## tetragonal CsAgO in I4/mmm, I4/mmm symmetry prior to optimization
PBEsol+D3(BJ) results
remark: doubtful: it includes the strain energy of another functional's geometry
formation energy: -0.79 eV/atom

## Y3Sc4InN8 in Pm
LAK results
remark: doubtful: it includes the strain energy of another functional's geometry
formation energy: -1.70 eV/atom

## ScGaN2 in P3m1
PET-OMAD-S (machine-learned potential) results
formation energy: -1.11 eV/atom

## tetragonal ordered Ta0.5Nb0.5C in P4/mmm
r2SCAN results
remark: doubtful: it includes the strain energy of another functional's geometry
formation energy: -0.72 eV/atom

## monoclinic Ga2Al3N2As3 in Cm
MACE-MPA-0+D3(BJ) (machine-learned potential) results
remark: doubtful: it relaxed to a cell whose proportions differ from the given one's by over 8%
formation energy: -0.50 eV/atom

## monoclinic ordered Sc0.75In0.25N in P2_1/m
PBE results
formation energy: -1.33 eV/atom

## tetragonal Ta6PtPd in P4/mmm
SevenNet-0 (machine-learned potential) results
formation energy: -0.20 eV/atom

## monoclinic ordered Si0.5Sn0.5 in Cm
PET-OMat-S (machine-learned potential) results
formation energy: 0.18 eV/atom

## cubic ordered Cs0.5Li0.5TaO3 in Fm-3m
PBE results
formation energy: -2.41 eV/atom

## tetragonal NiAg3 in P4/mmm
r2SCAN results
remark: doubtful: it includes the strain energy of another functional's geometry
formation energy: 0.17 eV/atom

## trigonal Hf5NbCN5 in P3m1
PET-OMat-S (machine-learned potential) results
formation energy: -1.56 eV/atom

## NbN in P63mc
PBE results
formation energy: -0.75 eV/atom
lab value: NbN (phase not stated): formation enthalpy -59 kcal/mol, or -1.28 eV/atom (298 K)

## monoclinic YScAlN3 in C2/m
PW91 results
remark: doubtful: it includes the strain energy of another functional's geometry
formation energy: -1.72 eV/atom

## Pt2Ni2GeSi3 in Pm
SevenNet-0 (machine-learned potential) results
formation energy: -0.55 eV/atom

## Pb2LaNbO6 in C2/m
PBE results
formation energy: -2.27 eV/atom

## tetragonal K2ZrMoO6 in P4/mmm
PBE results
formation energy: -2.36 eV/atom

## rhombohedral germanium monosulfide (GeS) in R3m
rev-vdW-DF2 results
formation energy: -0.36 eV/atom
lab value: GeS (Pnma): formation enthalpy -69 kJ/mol (298 K)

## trigonal Ta3VS7Se in P3m1
PBE+D3(BJ) results
formation energy: -1.08 eV/atom

## PbZrSe3 in R3m
rev-vdW-DF2 results
formation energy: -0.95 eV/atom

## tetragonal LaBiAl2O6 in I-42m
revPBE results
remark: doubtful: it includes the strain energy of another functional's geometry
formation energy: -2.47 eV/atom

## trigonal Pb2Si4CGe5 in P3m1
PET-OMat-S (machine-learned potential) results
formation energy: 0.43 eV/atom

## Pb2HfSnO6 in P4/mmm
SCAN results
remark: doubtful: it includes the strain energy of another functional's geometry
formation energy: -2.17 eV/atom

## tetragonal MgSn3O4 in P4mm
LDA results
remark: doubtful: it includes the strain energy of another functional's geometry
formation energy: -1.75 eV/atom

## hexagonal CoAg in P-6m2
PBEsol results
formation energy: 0.47 eV/atom

## rhombohedral GeSi2C2 in R3m
rev-vdW-DF2 results
formation energy: 0.59 eV/atom

## cubic V6GeGa in Pm-3
PBE results
remark: doubtful: it includes the strain energy of another functional's geometry
formation energy: -0.25 eV/atom

## hexagonal Lu2GaP3 in P-6m2
PBE results
remark: doubtful: it includes the strain energy of another functional's geometry
formation energy: -0.82 eV/atom

## tetragonal Mg6AuAg in P4/mmm
WC results
remark: doubtful: it includes the strain energy of another functional's geometry
formation energy: -0.24 eV/atom

## tetragonal ordered SrHf0.5Ti0.5O3 in I4/m
PBEsol results
formation energy: -3.39 eV/atom

## NbRu2Ti in Fm-3m
PBEsol results
formation energy: -0.46 eV/atom

## tetragonal SrPd2AsSb in I4mm
r2SCAN results
formation energy: -0.82 eV/atom

## cubic Al2PdAu in Fm-3m
PET-OMat-S (machine-learned potential) results
formation energy: -0.58 eV/atom